Simulation summary

Sr2IrPt3Al4 intermetallic in P-4m2, #115; GAM; N(E) within ~0.2 eV of EF: 0.416 states/eV per atom
YbRu3B2 in P6/mmm; GGA-PBEsol (remark: doubtful: two programs disagree under PBEsol); N(E) within ~0.2 eV of EF: 1.708 states/eV per atom
Y3ScGa4 intermetallic in Im-3m, #229; GGA-PBEsol; N(E) within ~0.2 eV of EF: 0.419 states/eV per atom
AgSn2Sb (silver tin antimonide) in R-3m, #166, ε_biax = -1.5% in the (0001) plane; r²SCAN; N(E) within ~0.2 eV of EF: 0.384 states/eV per atom; average Fermi velocity: 10.30 10⁵ m/s; E(ε) − E(0): 1.828 meV/atom; average in-plane stress (tensile positive): -0.660 GPa
Ta3MoN2 (tantalum molybdenum nitride) in P3m1, #156, ε_biax = -3% in the (0001) plane; r²SCAN; N(E) within ~0.2 eV of EF: 0.492 states/eV per atom; E(ε) − E(0): 20.92 meV/atom; average in-plane stress (tensile positive): -9.380 GPa
Ti7Mo intermetallic in P4/mmm, #123; r²SCAN; N(E) within ~0.2 eV of EF: 1.814 states/eV per atom
RuZr2N (ruthenium zirconium nitride) in Immm, #71; rSCAN; N(E) within ~0.2 eV of EF: 0.918 states/eV per atom; average Fermi velocity: 2.635 10⁵ m/s
Mn3Ni2Cu in P3m1; GGA-PBEsol; N(E) within ~0.2 eV of EF: 1.299 states/eV per atom; degree of spin polarisation around EF: -5.57 %; highest spin magnetic moment among all atomic sites: 0.284 μB
GaCdBi2 intermetallic in Fm-3m, #225; HSE12s+SOC (remark: doubtful); N(E) within ~0.2 eV of EF: 0.399 states/eV per atom; average Fermi velocity: 8.186 10⁵ m/s
Hf2NbGa in Cmcm, on the lattice of Hf2NbAl; optPBE-vdW; N(E) within ~0.2 eV of EF: 0.866 states/eV per atom
Cu3Ni3Sn2 intermetallic in Pm, #6, ε_biax = +1.2% in the (010) plane; GGA-PBEsol; N(E) within ~0.2 eV of EF: 0.499 states/eV per atom; E(ε) − E(0): 2.667 meV/atom; average in-plane stress (tensile positive): 2.757 GPa
Rh2In3 intermetallic in P-3m1, #164; HSE06; N(E) within ~0.2 eV of EF: 0.523 states/eV per atom
TiScBr6 in R-3; r2SCAN+D3(BJ) (remark: doubtful: the run may have ended in a false, metastable or unconverged electronic or spin state); N(E) within ~0.2 eV of EF: 0.594 states/eV per atom
Rh2CoRuAl4 intermetallic in R-3m, #166; HSE06; N(E) within ~0.2 eV of EF: 0.139 states/eV per atom
CaPdAg intermetallic in Imma, #74; GGA-PBEsol; N(E) within ~0.2 eV of EF: 0.330 states/eV per atom; VRH shear modulus G: 36.64 GPa; VRH-averaged elastic modulus E: 96.54 GPa; Poisson's ratio (Hill): 0.317; polycrystalline longitudinal elastic wave velocity vl: 4.362 km s⁻¹; S-wave velocity of the polycrystalline material: 2.257 km s⁻¹
BaPb in P63/mmc; HSE06 (remark: doubtful); N(E) within ~0.2 eV of EF: 0.780 states/eV per atom; average Fermi velocity: 6.660 10⁵ m/s
GePdSiY in Cmcm, #63; r2SCAN-L; N(E) within ~0.2 eV of EF: 0.307 states/eV per atom
AuCu3-type uranium trialuminide, uniaxially strained by +1.5% along [001]; PBEsol+SOC (remark: not the ground state); N(E) within ~0.2 eV of EF: 1.611 states/eV per atom; highest spin magnetic moment among all atomic sites: 1.485 μB; largest single-atom μ_orb (magnitude): 1.582 μB
Y4CoCuS2 (yttrium cobalt copper sulfide) in Amm2, #38, ε_biax = -1.5% in the (001) plane; r²SCAN; N(E) within ~0.2 eV of EF: 0.635 states/eV per atom; E(ε) − E(0): 6.317 meV/atom; average in-plane stress (tensile positive): -3.094 GPa
Cu3Au-type Pt3Sn, uniaxially strained by +2% along [111]; HSE06; N(E) within ~0.2 eV of EF: 0.220 states/eV per atom; average Fermi velocity: 3.814 10⁵ m/s; E(ε) − E(0): 4.749 meV/atom; axial stress under uniaxial loading (tensile positive): 4.646 GPa
RaCrS2 (radium chromium sulfide) in P4/nmm, #129, ε_biax = +3% in the (001) plane; GGA-PBEsol; N(E) within ~0.2 eV of EF: 0.198 states/eV per atom; degree of spin polarisation around EF: 86.44 %; highest spin magnetic moment among all atomic sites: 3.452 μB; magnetocrystalline anisotropy energy E_MCA (positive favors an easy axis): 0.084 meV/atom; Ku: 0.535 MJ/m³; M_orb for the most magnetic atomic species: -0.025 μB
CaIrPtSn4Sr in Amm2, #38, ε_biax = +1% in the (001) plane; r2SCAN+SOC; N(E) within ~0.2 eV of EF: 0.374 states/eV per atom
PtAgF6 (platinum silver fluoride) in R-3, #148; r²SCAN; N(E) within ~0.2 eV of EF: 1.015 states/eV per atom
Ca2Ni3CuSiGe in P3m1; HSE06; N(E) within ~0.2 eV of EF: 0.425 states/eV per atom